## Li2PdTeO6 [R3], Sb substituting for Te, 1 in 4
PBEsol results
calculated width of the largest electronic gap close to E<sub>F</sub>: 1.870 eV
calculated occupied-unoccupied gap: 0.000 eV

## monoclinic Hf1 O4 Sn1 [P2/c]
mTASK results
calculated electronic band gap: 5.39 eV

## Rb3MnH5 [I4/mcm], neutral Mn vacancy, 36-atom cell, from the pure elements
MACE-MPA-0+D3(BJ) (machine-learned potential) results
remark: not the ground state; doubtful: the cell, or its vacuum, may be too small for this result
ΔE<sub>f</sub>: 0.05 eV

## (110)-oriented monoclinic Bi4 Ca1 Y3 surface [P2/c], film thickness 11.2 Å
r2SCAN+SOC results
work function: 4.06 eV

## Y2Rh2Zn [C2/c], (010) surface, 8.0 Å film
r2SCAN results
γ<sub>surf</sub>: 1.49 J m⁻²

## (100)-oriented tetragonal Ni2 Pt1 Ti2 surface [P4/mbm], film thickness 13.4 Å
HISS results
remark: doubtful: it includes the strain energy of another functional's geometry
γ<sub>surf</sub>: 2.56 J m⁻²

## rhombohedral Co1 Ni1 Si2 V2 [R-3m]
PET-OMat-S (machine-learned potential) results
remark: doubtful: it relaxed to a cell whose proportions differ from the given one's by over 8%
lowest zone-center optical phonon frequency (negative if imaginary): 148.5 cm^-1

## rhombohedral Ga1 Ge1 Sb1 [R-3m]
r2SCAN results
electronic density of states near the Fermi level (within about 0.4 eV): 0.089 states/eV per atom

## TaRh [P4/nmm], neutral Ta vacancy, 32-atom cell, Rh-rich
PBEsol results
ΔE<sub>f</sub>: 2.65 eV

## triclinic Cu4 In1 Pd7 [P-1], neutral Va<sub>Pd</sub> (site 2 of 4), 24-atom supercell
r2SCAN results
remark: doubtful: the average over energy may be far from the value at the Fermi level itself, and can even change the other way
electronic density of states near the Fermi level (within about 0.4 eV): 0.497 states/eV per atom

## cubic Al7 As1 Mn8 [Fd-3m], far configuration
r2SCAN results
electronic density of states near the Fermi level (within about 0.4 eV): 0.582 states/eV per atom
spin polarization ratio near the Fermi energy: -44.61 %
total spin magnetic moment of the cell: 51.99 μB
highest spin magnetic moment among all atomic sites: 3.429 μB

## trigonal C5 Nb1 Si3 Ta1 [P3m1], neutral Ta<sub>i</sub>, 40-atom supercell
HSE03 results
electronic density of states near the Fermi level (within about 0.4 eV): 0.249 states/eV per atom

## (11-20)-oriented rhombohedral Ag1 Cu6 surface [R-3], film thickness 10.2 Å
PET-MAD-S 1.6 (machine-learned potential) results
γ<sub>surf</sub>: 1.64 J m⁻²

## Ti6Ni2N [C2/m], (110) surface, 11.4 Å film
HSE06 results
work function: 3.42 eV

## (101)-oriented tetragonal B1 Mg2 Pd2 Pt4 surface [I4/mmm], film thickness 9.3 Å
HSE06 results
work function: 4.97 eV

## Te3SeO8 [Pm]
GW (G₀W₀@r2SCAN) results
strong-absorption onset (α = 10 μm⁻¹): 5.194 eV
R(589 nm): 12.73 %
refractive index at 589 nm: 2.109
k (589 nm): 0.000
refractive index at 193 nm: 2.748
k (193 nm): 1.249